GaAl2As3 (C222), on the lattice of GaAl2P3; B3PW91; theoretical minimum direct band gap: 2.352 eV